Computed values

Compound	Symmetry	System	Method	Remark	Result
Sc₃SiC	Pm3̄m, no. 221	Ge-on-Si substitution, 1 of 8 replaced	r2SCAN	-	density of states within about 0.4 eV of the Fermi level 0.424 states/eV per atom
211 MAX phase AlNb₂C	-	As-on-Nb substitution, 1 of 16 replaced	r2SCAN	-	density of states within about 0.4 eV of the Fermi level 0.370 states/eV per atom
Sn₆Cu₅Co	R3̄, no. 148	-	r2SCAN+rVV10	-	density of states within about 0.4 eV of the Fermi level 0.430 states/eV per atom
Fe₉Mn₇	Pm3̄m, no. 221	Mo-on-Fe substitution (next to 8 Fe), 1 of 18 replaced	mBEEF	-	density of states within about 0.4 eV of the Fermi level 0.722 states/eV per atom; spin polarisation near the Fermi level 73.10 %; net spin moment of the cell 49.06 μB; largest spin moment on one atom 3.044 μB
In₃Ir₅	Cmmm, no. 65	neutral In vacancy (next to 4 In and 8 Ir), cell size N_atoms = 32	PBEsol	-	density of states within about 0.4 eV of the Fermi level 0.969 states/eV per atom
Al₈Mn₄La	C2/m, no. 12	-	LDA	not the ground state	density of states within about 0.4 eV of the Fermi level 0.649 states/eV per atom; spin polarisation near the Fermi level -37.21 %; largest spin moment on one atom 2.710 μB
Au3Zn	R-3m	-	PBEsol	-	density of states within about 0.4 eV of the Fermi level 0.277 states/eV per atom; shear modulus (Hill average) 23.88 GPa; Young's modulus (Hill average) 68.16 GPa; elastic constant C11 182.2 GPa; elastic constant C12 140.0 GPa; elastic constant C13 133.2 GPa
Al₃Pd₂U	P6/mmm, no. 191	neutral U vacancy, cell size N_atoms = 36	LDA	not the ground state	density of states within about 0.4 eV of the Fermi level 1.331 states/eV per atom; spin polarisation near the Fermi level 56.40 %; net spin moment of the cell 10.63 μB; largest spin moment on one atom 1.919 μB